HSE06 run on 4H-SiC, fluorine incorporated on the carbon sublattice adjacent to vanadium incorporated on the silicon sublattice, 4H polytype, charge +1, spin 3/2, on the hexagonal site of C and the quasi-cubic site of Si, about C1 symmetry, nucleus: V with 3 C at 2.00 to 2.04 Å and 1 F at 2.05 Å, part of the defect and with the most spin (remark: transition-metal guests' couplings missed their lab check; this charge is never the stable one; a state with opposed spins is lower; the ground state is unsure; the orbital term is left out, and may be large) finished: ⁵¹V HFC tensor eigenvalue with the smallest absolute value = -12.9 MHz, middle ⁵¹V HFC tensor eigenvalue (sorted by absolute value) = -47.3 MHz, ⁵¹V HFC tensor eigenvalue with the largest absolute value = -63.0 MHz, core-electron contribution to the ⁵¹V Fermi contact coupling = -160 MHz